Task: estimate the PBE+D3(BJ) result for NbWSe2Te2 in P3m1 (remark: doubtful).
Answer: N(E) within ~0.4 eV of E_F 0.453 states/eV per atom

Q: What does r2SCAN meta-GGA give for TaVNb2As2P2 in Pmm2 (1 + 1 superlattice)?
A: The N(E) within ~0.4 eV of E_F is 0.279 states/eV per atom.

Q: What does DFT (PBE) give for ordered ZrMo₀.₅W₀.₅N₂ in P6̄m2 (2/2 superlattice)?
A: The N(E) within ~0.4 eV of E_F is 0.428 states/eV per atom.

Q: What does r2SCAN meta-GGA give for CuPt-type GaSb₀.₅As₀.₅?
A: The N(E) within ~0.4 eV of E_F is 0.025 states/eV per atom.

Q: What does DFT (PBEsol) give for ordered Ta₀.₅Nb₀.₅SF₂ in P4/mmm (1/1 superlattice)?
A: The N(E) within ~0.4 eV of E_F is 0.444 states/eV per atom.

Q: What does TPSS give for NbMoS₄ in P6̄m2 (remark: doubtful)?
A: The N(E) within ~0.4 eV of E_F is 0.355 states/eV per atom.

Task: estimate the DFT (PBEsol) result for ordered CoCuAl₀.₅Ga₀.₅As in P2₁ (2/2 superlattice).
Answer: N(E) within ~0.4 eV of E_F 0.450 states/eV per atom

Task: estimate the DFT-LDA result for TaNb₅C₃N₃ in P31m (1/1 superlattice).
Answer: N(E) within ~0.4 eV of E_F 0.405 states/eV per atom

Q: What does r2SCAN meta-GGA give for TiNbRu₄Al₂ in P4/mmm (1/1 superlattice) (remark: doubtful: the average over energy may be far from the value at the Fermi level itself, and can even change the other way)?
A: The N(E) within ~0.4 eV of E_F is 0.320 states/eV per atom.

Q: What does SCAN give for ordered Mo₃Si₀.₅Ge₀.₅ in Pm3̄ (1/1 superlattice)?
A: The N(E) within ~0.4 eV of E_F is 0.439 states/eV per atom.

Task: estimate the DFT-LDA result for HfScN₂ in P4/mmm (3/3 superlattice).
Answer: N(E) within ~0.4 eV of E_F 0.194 states/eV per atom

Q: What does optB86b-vdW give for VGeSe₄ in P3̄m1 (2/2 superlattice) (remark: doubtful: the average over energy may be far from the value at the Fermi level itself, and can even change the other way)?
A: The N(E) within ~0.4 eV of E_F is 0.533 states/eV per atom.